Simulation summary

Task: estimate the HSE06-D3(BJ)//r2SCAN+rVV10 result for the etch step (*O)3SiH + HCl(g) → (*O)3SiCl + H2(g) (HCl replacing H) on α-cristobalite SiO2(101) at a single-silanol coverage of 4.9 groups/nm² (cell area 1.63 nm²) (remark: r2SCAN+rVV10 missed its lab check on barriers).
Answer: activation barrier (from the adsorbed state) 1.80 eV, transition-state energy (relative to the separated reactants) 1.30 eV and reverse barrier (from the adsorbed products) 2.28 eV

Q: What does rev-vdW-DF2//r2SCAN+rVV10 give for the reaction O(surface) + F2(g) → 2 F(surface) + 1/2 O2(g) on initially bare amorphous InGaZnO4, after replacing 7.7 O per nm² by 2 F each (1.16 nm² cell) (remark: not checked against measurements; a rebuilt layer, which a real surface needn't reach; one patch of a glass that a learned potential made)?
A: The mean reaction energy (from zero up to this coverage) is -4.45 eV.

Task: estimate the HSE06-D3(BJ)//r2SCAN+rVV10 result for the etch reaction 1/2 Fe2O3(s) + 3 Hacac(g) → Fe(acac)3(g) + 1.5 H2O(g) of bulk Fe2O3 crystal (R-3c) (remark: only r2SCAN+rVV10 has a lab check's verdict; another spin state is close in energy).
Answer: overall reaction energy per atom removed 0.04 eV

Q: What does detailed balance with unit sticking on RPBE//rev-vdW-DF2 give for atomic bromine adsorbed on molybdenum (110) (remark: the same calculation in rev-vdW-DF2 missed its lab check on binding energies)?
A: The log10 of the desorption rate constant in s⁻¹ (200 °C) is -22.0, the log10 of the desorption rate constant in s⁻¹ (300 °C) is -15.7 and the log10 of the desorption rate constant in s⁻¹ (400 °C) is -11.2.

Task: estimate the ωB97M-V//ωB97X-D3(BJ) result for ScCl3⁻ formation through loss of neutral NH3 in DEA to gaseous ScCl3(NH3) (remark: not checked against measurements).
Answer: thermochemical threshold energy at 0 K -0.36 eV

Q: What does LAK on r2SCAN geometries give for β-Ga2O3 (C2/m) with H on 1.67% of the O sites (9.5×10²⁰ cm⁻³) (periodic array of neutral dopants, site beside 3 Ga (1 of them tetrahedral), at the undoped r2SCAN lattice, site symmetry m, no spin-orbit coupling) (remark: the same calculation in HSE06 missed its lab check; another form is close in energy, and other methods may prefer it)?
A: The theoretical change in the band gap on doping (between the host-like band edges) is 0.124 eV.

Task: estimate the rev-vdW-DF2//r2SCAN+rVV10 result for the reaction C3H8ClSi* + H2 → SiMe3Cl + H* at a full inhibitor layer of chlorotrimethylsilane (bound by SiMe3Cl → SiC3H8Cl* + ½ H2; 1.9 per nm²) on bare Ru(0001) surface (surface cell area 1.57 nm²) (remark: r2SCAN+rVV10 missed its lab check on layers' densities and losses; some of the layer's molecules broke further as it was packed; the reference surface relaxed to a lower form; the surface rearranged as it relaxed).
Answer: reaction energy (from the separated reactants to the separated products) -0.15 eV and reaction energy (from the separated reactants to the separated products, with the surface annealed) -0.49 eV

Task: estimate the RPBE ΔSCF on r2SCAN+rVV10 geometries result for an I atom (bonded to 3 Cu of the surface; one of 4 alike) of reacted GeI4 (split into GeI (on Cu) and 3 × I (on Cu)) on pristine Cu(111) (coverage = 1.14/nm2) (remark: its lab check passed, but had no case like this; other products may be lower).
Answer: core-level I 3d5/2 binding energy (from the Fermi level, calibrated to one measured line) 619.41 eV

Q: What does B2GP-PLYP-D3(BJ)//ωB97X-D3(BJ) give for Ir(CO)⁻ formation through loss of neutral SiH3 in DEA to gaseous Ir(SiH3)(CO) (remark: not checked against measurements)?
A: The thermochemical threshold energy at 0 K is 1.54 eV.

Q: What does rev-vdW-DF2 give for the surface dissociation step CH2NC(CH3)NC* + * → CHNC(CH3)NC* + H* on Co/Si-terminated CoSi(100) (remark: not checked against measurements)?
A: The reaction energy (each species adsorbed separately) is 0.38 eV.

Task: estimate the unimolecular rate theory on r2SCAN-D4//PBE0-D3(BJ) result for gaseous IrF5 (partial pressure 10 Pa in 100 Pa of N2) (remark: the same calculation in ωB97M-V missed its lab check on main-group rates).
Answer: log10 of an upper bound on the total one-step unimolecular decomposition rate in s⁻¹ (100 °C) -11.8, log10 of an upper bound on the total one-step unimolecular decomposition rate in s⁻¹ (200 °C) -6.1, log10 of an upper bound on the total one-step unimolecular decomposition rate in s⁻¹ (300 °C) -2.6, log10 of an upper bound on the total one-step unimolecular decomposition rate in s⁻¹ (400 °C) -0.4 and temperature at which an upper bound on the total one-step unimolecular decomposition rate reaches 0.01 s⁻¹ 325 °C

Task: estimate the r2SCAN+rVV10 result for the band of the symmetric Si-H stretch of SiH3 bonded to Si (one mode per cell) at the reacting site after the step SiH3Cl(g) → SiH3* + Cl* (at two bonded surface atoms (bare Si and bare Si)) on otherwise H-terminated Si(110) (1.3 nm² surface cell) (remark: not checked against measurements; this method's intensities are noisy on Si and Ge, and weak ones by twofold or more; the product may have lower forms).
Answer: infrared intensity (per cell, field normal to the surface) 17 km/mol

Q: What does r2SCAN give for mode I cleavage on (111) in calcium fluoride (Fm-3m) (C1 (fluorite) structure, split across an interplanar gap of 1.57 Å, exposing fluorine on each side)?
A: The traction (at a rigid opening of 1.05 Å) is 4.56 GPa, the traction (at a rigid opening of 1.4 Å) is 2.66 GPa, the traction (at a rigid opening of 1.9 Å) is 1.17 GPa, the traction (at a rigid opening of 2.6 Å) is 0.39 GPa and the traction (at a rigid opening of 3.6 Å) is 0.15 GPa.

Q: What does r2SCAN+rVV10 give for the reaction [C4H11N]* + MoO2Cl2 → [C4H11N]·MoO2Cl2 at a full inhibitor layer of butylamine (bound by BuNH2 → C4H11N*; 1.7 per nm²) on amorphous Si3N4 with 4.3×10¹⁴ cm⁻² NH2 and 4.3×10¹⁴ cm⁻² NH (surface cell area 1.16 nm²) (remark: not checked against measurements; its edge-sharing tetrahedra may be unusually reactive; one patch of a glass that a learned potential made; the slab has a lower form)?
A: The reaction energy (from the separated reactants to the adsorbed products) is -1.55 eV and the reaction energy (from the separated reactants to the separated products) is -0.37 eV.

Q: What does HSE06 on r2SCAN+rVV10 geometries give for wurtzite GaN with In on 33.3% of the cation sites ((0001) film at +3% biaxial strain, one quasi-random Ga32In16N48 cell, lowest unconstrained path found for polarization reversal in 48 formula units) (remark: not checked against measurements)?
A: The switching barrier is 89.2 meV per formula unit.

Task: estimate the HSE06 at r2SCAN's lattice result for the H_i–In_Hf pair in monoclinic hafnia (defect charge 0, C1 point symmetry).
Answer: bond length H-O (at the defect) 0.971 Å and distance H···O (to the nearest acceptor that the defect's H faces) 1.985 Å

Q: What does RPBE//rev-vdW-DF2 give for the reaction MoO2Br2* + SiH3* → MoO2Br* + SiH3Br* on Si-terminated hexagonal MoSi2(10-11)?
A: The activation barrier from the separately adsorbed reactants is 1.44 eV.

Task: estimate the HSE06 result for atomic hydrogen adsorbed on a freestanding buckled honeycomb monolayer of antimony.
Answer: most stable charge with Fermi level in mid gap 0.00 e, highest stable charge 1 e and lowest stable charge -1 e

Task: estimate the rev-vdW-DF2 result for H atom transfer from adsorbed PH3 to the Al-terminated RuAl(100) surface, leaving PH2* (remark: this method missed its lab check; further bonds break past the saddle).
Answer: activation barrier from the adsorbed reactant 0.62 eV and energy of the transition state relative to the gas-phase reactant -0.09 eV

Q: What does harmonic transition-state theory on rev-vdW-DF2 give for the CCHCHCHC(C)O + O → CCHCHCC(C)O + OH reaction with all species adsorbed on Ir(211) (remark: this method missed its lab check on barriers)?
A: The log10 of the forward rate constant in s⁻¹ (200 °C, per site at unit coverages) is -3.2, the log10 of the forward rate constant in s⁻¹ (300 °C, per site at unit coverages) is -0.3, the log10 of the forward rate constant in s⁻¹ (400 °C, per site at unit coverages) is 1.8 and the log10 of the backward rate constant in s⁻¹ (300 °C, per site at unit coverages) is 0.8.

Task: estimate the r2SCAN result for an unsupported (10-10) film with a thickness of 0.56 nm, made of palladium silicide (P-62m) (7 atomic layers, Pd termination top and bottom, bulk-truncated d_12(Pd–Si) = 0.34 Å).
Answer: density of states at the Fermi level 0.270 states/(eV atom)

Task: estimate the transition-state theory on r2SCAN+rVV10 result for (tert-butylimido)tris(dimethylamido)tantalum adsorbed on a full inhibitor layer of aniline (bound by aniline → C6H6N* + ½ H2; 2.0 per nm²) on bare W(110) surface (1.48 nm² surface unit cell, gas-phase pressure of 10 Pa) (remark: not checked against measurements; with estimated vibrations).
Answer: log10 of the equilibrium fractional coverage by the intact molecule, ignoring reactions (250 °C) -5.8

Task: estimate the HSE06-D3(BJ)//r2SCAN+rVV10 result for the reaction InMe3 → InC2H6* + CH3* (InMe3 = trimethylindium) on a-Al2O3 with an OH site density of 7.2 sites/nm² (surface cell area 1.11 nm²) (remark: not checked against measurements; one patch of a glass that a learned potential made; the slab has a lower form).
Answer: reaction energy (from the separated reactants to the adsorbed products, with the surface annealed) -1.42 eV

Task: estimate the transition-state theory on r2SCAN+rVV10 result for ethanol adsorbed on amorphous WO3 with 4.1 OH per nm² (a model of tungsten's native oxide) (1.46 nm² cell) (remark: not checked against measurements; one patch of a glass that a learned potential made).
Answer: Arrhenius activation energy of molecular desorption (250 °C) 0.90 eV, log10 of the prefactor of molecular desorption in s⁻¹ (250 °C) 17.9, log10 of the rate constant of molecular desorption in s⁻¹ (150 °C) 7.2, log10 of the rate constant of molecular desorption in s⁻¹ (250 °C) 9.2, log10 of the rate constant of molecular desorption in s⁻¹ (350 °C) 10.6 and log10 of the rate constant of molecular desorption in s⁻¹ (450 °C) 11.6